First-principles data

DFT (r2SCAN) predicts that YSc3Au4 (R-3m) has a mean Bader basin volume (Y) of 15.2 Å³, a mean Bader basin volume (Sc) of 11.2 Å³ and a mean Bader basin volume (Au) of 28.6 Å³. r²SCAN+rVV10 gives C6H7N2NaO6 (P-1) a mean Bader basin volume (Na) of 8.3 Å³, a mean Bader basin volume (C) of 7.6 Å³, a mean Bader basin volume (O) of 17.5 Å³, a mean Bader basin volume (N) of 15.7 Å³ and a mean Bader basin volume (H) of 2.9 Å³. r²SCAN+U predicts that Rb2NaMnO4 (P2_1/m) has a mean Bader basin volume (Rb) of 25.6 Å³, a mean Bader basin volume (Na) of 8.2 Å³, a mean Bader basin volume (Mn) of 7.7 Å³ and a mean Bader basin volume (O) of 17.8 Å³. DFT (r2SCAN) predicts that Na3AuH4 (Pmn2_1) has a mean Bader basin volume (Na) of 10.5 Å³, a mean Bader basin volume (Au) of 35.6 Å³ and a mean Bader basin volume (H) of 12.3 Å³. r²SCAN+rVV10 gives C28H28N4O2S2 (P-1) a mean Bader basin volume (C) of 10.4 Å³, a mean Bader basin volume (H) of 6.1 Å³, a mean Bader basin volume (O) of 13.2 Å³, a mean Bader basin volume (N) of 14.9 Å³ and a mean Bader basin volume (S) of 31.2 Å³. r²SCAN+rVV10 gives Ra2MgBi2 (Ibam) a mean Bader basin volume (Ra) of 37.5 Å³, a mean Bader basin volume (Mg) of 8.3 Å³ and a mean Bader basin volume (Bi) of 62.7 Å³. r²SCAN+rVV10 predicts that BaSrMgP2 (Cmc2_1) has a mean Bader basin volume (Ba) of 28.6 Å³, a mean Bader basin volume (Sr) of 21.2 Å³, a mean Bader basin volume (Mg) of 7.1 Å³ and a mean Bader basin volume (P) of 42.2 Å³. r²SCAN+rVV10 gives ScBi2 (I4/mmm) a mean Bader basin volume (Sc) of 13.2 Å³ and a mean Bader basin volume (Bi) of 35.0 Å³. r²SCAN+rVV10 gives C7H8ClNOZn (P2_12_12_1) a mean Bader basin volume (N) of 13.6 Å³, a mean Bader basin volume (H) of 6.6 Å³, a mean Bader basin volume (Zn) of 11.8 Å³, a mean Bader basin volume (C) of 9.8 Å³, a mean Bader basin volume (O) of 13.9 Å³ and a mean Bader basin volume (Cl) of 34.6 Å³. r²SCAN+rVV10 gives PdRhSe4 (P2/m) a mean Bader basin volume (Pd) of 15.8 Å³, a mean Bader basin volume (Rh) of 15.3 Å³ and a mean Bader basin volume (Se) of 21.7 Å³. DFT (r2SCAN) gives CaNi2Ge (P6_3/mmc) a mean Bader basin volume (Ca) of 14.5 Å³, a mean Bader basin volume (Ni) of 17.0 Å³ and a mean Bader basin volume (Ge) of 21.2 Å³. r²SCAN+rVV10 predicts that TlMgAsI6 (P312) has a mean Bader basin volume (Tl) of 32.7 Å³, a mean Bader basin volume (Mg) of 6.5 Å³, a mean Bader basin volume (As) of 18.5 Å³ and a mean Bader basin volume (I) of 48.6 Å³. r²SCAN+rVV10 gives HfTiTe3 (P21/m) a mean Bader basin volume (Hf) of 15.4 Å³, a mean Bader basin volume (Ti) of 11.7 Å³ and a mean Bader basin volume (Te) of 35.1 Å³. r²SCAN+U gives Lu2PuO6 (Immm) a mean Bader basin volume (Lu) of 11.3 Å³, a mean Bader basin volume (Pu) of 13.4 Å³ and a mean Bader basin volume (O) of 12.0 Å³. DFT (r2SCAN) gives ScPt2Si2 (P4/nmm) a mean Bader basin volume (Sc) of 11.3 Å³, a mean Bader basin volume (Pt) of 23.4 Å³ and a mean Bader basin volume (Si) of 11.3 Å³. r²SCAN+U+rVV10 predicts that Rb2GaTiBr6 (P2_1/c) has a mean Bader basin volume (Rb) of 29.1 Å³, a mean Bader basin volume (Ga) of 21.7 Å³, a mean Bader basin volume (Ti) of 10.5 Å³ and a mean Bader basin volume (Br) of 38.9 Å³. DFT (r2SCAN) predicts that Ba3Sc2TeO9 (P63mc) has a mean Bader basin volume (Ba) of 23.0 Å³, a mean Bader basin volume (Sc) of 8.3 Å³, a mean Bader basin volume (Te) of 8.3 Å³ and a mean Bader basin volume (O) of 13.9 Å³. DFT (r2SCAN) predicts that Ti3FeNi2 (P4/mmm) has a mean Bader basin volume (Ti) of 10.1 Å³, a mean Bader basin volume (Fe) of 16.0 Å³ and a mean Bader basin volume (Ni) of 16.8 Å³. DFT (r2SCAN) gives Y12Ni6Sb (Im-3) a mean Bader basin volume (Y) of 20.3 Å³, a mean Bader basin volume (Ni) of 26.3 Å³ and a mean Bader basin volume (Sb) of 47.1 Å³. DFT (r2SCAN) gives Sc2Rh5Te (Pbam) a mean Bader basin volume (Sc) of 9.5 Å³, a mean Bader basin volume (Rh) of 17.4 Å³ and a mean Bader basin volume (Te) of 18.6 Å³. r²SCAN+rVV10 gives RbBiMgTe3 (P2_1/m) a mean Bader basin volume (Rb) of 30.0 Å³, a mean Bader basin volume (Bi) of 26.9 Å³, a mean Bader basin volume (Mg) of 7.3 Å³ and a mean Bader basin volume (Te) of 51.6 Å³. DFT (r2SCAN) gives Zr6AuBi (I4/mmm) a mean Bader basin volume (Zr) of 20.3 Å³, a mean Bader basin volume (Au) of 27.8 Å³ and a mean Bader basin volume (Bi) of 30.0 Å³. DFT (r2SCAN) predicts that Rh6B2P (C2/m) has a mean Bader basin volume (Rh) of 15.1 Å³, a mean Bader basin volume (B) of 6.5 Å³ and a mean Bader basin volume (P) of 10.9 Å³. DFT (r2SCAN) gives Mg4Pd3Ga (P4/mmm) a mean Bader basin volume (Mg) of 5.7 Å³, a mean Bader basin volume (Pd) of 26.8 Å³ and a mean Bader basin volume (Ga) of 27.3 Å³.